DFT results

Zn3Pt4Sr2Sb (P-4m2) / DFT (r2SCAN) / average Bader charge of Sr: 1.45 e / average Bader charge of Pt: -1.10 e / average Bader charge of Zn: 0.38 e / average Bader charge of Sb: 0.38 e
FeCs2I4 (P2_1/m) / r²SCAN+U+rVV10 / average Bader charge of Cs: 0.83 e / average Bader charge of Fe: 1.01 e / average Bader charge of I: -0.67 e
USrK2Se4 (P2/m) / r²SCAN+rVV10 / average Bader charge of K: 0.80 e / average Bader charge of Sr: 1.49 e / average Bader charge of U: 2.01 e / average Bader charge of Se: -1.28 e
Ac4N2Se2S (C2/m) / r²SCAN+rVV10 / average Bader charge of Ac: 1.98 e / average Bader charge of N: -1.83 e / average Bader charge of Se: -1.42 e / average Bader charge of S: -1.42 e
Ga2Rh2Sr (I4/mmm) / DFT (r2SCAN) / average Bader charge of Sr: 1.42 e / average Bader charge of Rh: -0.80 e / average Bader charge of Ga: 0.09 e
SnGa7Sr2 (P-4m2) / DFT (r2SCAN) / average Bader charge of Sr: 1.40 e / average Bader charge of Ga: -0.36 e / average Bader charge of Sn: -0.31 e
GaNbZr2 (P4/mmm) / DFT (r2SCAN) / average Bader charge of Zr: 0.91 e / average Bader charge of Nb: -0.63 e / average Bader charge of Ga: -1.20 e
dicalcium nitride (Ca2N) (R-3m) / r²SCAN+rVV10 / average Bader charge of Ca: 1.04 e / average Bader charge of N: -2.07 e